Computed values

Al2GeTe (No. 122), neutral missing Te atom (VTe), Te-rich conditions | r2SCAN+rVV10 | formation energy: 3.9 eV
KYMnWO6 (P21) | r²SCAN | shear modulus: 53 GPa | Young's modulus: 138 GPa
LiNi4As2 (No. 136), (211) surface plane | RPBE | adsorption energy of N by RPBE: 0.45 eV
sudburyite (PdSb) (P63/mmc), (10-10) surface | r²SCAN | surface energy: 0.7 J/m²
SrSiO3 (Pm-3m) | r²SCAN | density-of-states mass of the electrons: 0.34 mₑ | density-of-states mass of the holes: 4.28 mₑ | electrons' least distance to the next band, among the states near their edge: 2.62 eV | electron mass in the lightest direction: 0.34 mₑ | electron mass in the heaviest direction: 0.34 mₑ | distance from the electrons' edge to the other spin's: 0.00 eV
Gd3InSi (I4/mcm) | r²SCAN | density: 7.63 g/cm³ | energy above competing phases: 27 meV/atom | cohesive energy: 4.46 eV/atom | states at Fermi level: 0.47 per eV per atom
Mn3Pd7 (No. 12), (30-1) surface plane | r²SCAN | work function: 4.6 eV
Co2NiGe2 (Pmma), (013) surface, no spin | GGA-PBEsol | surface energy: 2.0 J/m²